Computed values

- CrSeI (#59), two-dimensional (2D) nanosheet, 2 layers: HSEsol electron affinity 5.16 eV
- AlSiP3 (Pnma), (001) surface, 6.1 Å film: DFT-r2SCAN electron affinity 3.91 eV
- Pb₂O₃ (lead sesquioxide), (001)-oriented film, about 9 Å thick, with Sn for the outermost Pb: HISS electron affinity 4.45 eV
- In2GaAs3 (C2221), (110) surface, 11.3 Å film: DFT-HSE06 electron affinity 3.66 eV
- ThFr₂I₆(101̄0) (#164), 7.3 Å film: DFT-r2SCAN electron affinity 2.28 eV
- Cs₂TeCl₄I₂(101) (#139), 12.5 Å film: DFT-r2SCAN electron affinity 3.75 eV
- AgMgCl₃(010) (#11), 13.0 Å film: DFT-r2SCAN electron affinity 3.30 eV
- Al₄GaAs₂Sb₃(010) (#8), 8.4 Å film: DFT-HSE06 electron affinity 3.94 eV
- NiBa₂F₆(101̄0) (#164), 9.9 Å film: SOGGA electron affinity 2.20 eV
- CdCl2-type cobalt dichloride (#166), two-dimensional (2D) nanosheet, 3 layers: r²SCAN+rVV10 electron affinity 5.41 eV
- PbCdEu(112̄0) (#186), 5.0 Å film: HSEsol (remark: doubtful) electron affinity 3.31 eV
- PdEuKO₃(100) (#12), 18.9 Å film: DFT-HSE06 electron affinity 2.14 eV
- PbCs₂SbH(010) (#11), 13.9 Å film: DFT-PBEsol electron affinity 2.71 eV
- LiCN (lithium cyanide) (#62), (010) surface plane, 9.1 Å film: LAK electron affinity 1.81 eV
- Bi₂SSe₂(010) (#62), 6.1 Å film: r²SCAN+D3(BJ)-ATM electron affinity 3.56 eV
- AgCuAl2S4 (I-42m), (100) surface, 10.6 Å film: DFT-r2SCAN electron affinity 4.95 eV